Calculated properties

With HSE06 ΔSCF on r²SCAN+rVV10 geometries, we obtain for a Si atom (in C3H7O2Si; bonded to O and 2 C, and to O of the surface) of the adsorbed product of the step O-SiMe2(NMe2)* + HCOOH → O-SiMe2(O2CH)* + HNMe2 (earlier: SiMe2(NMe2)2 binds at O-H and loses NMe2 as HNMe2) on low-cristobalite SiO2 (101) facet terminated by single silanols at 4.9/nm² (coverage 0.61 × 10¹⁴ cm⁻²) (remark: not checked against measurements; the product may have lower forms) a ΔBE(Si 2p3/2) relative to Si bound to 2 N and 2 C in BDMADMS vapor of 1.96 eV.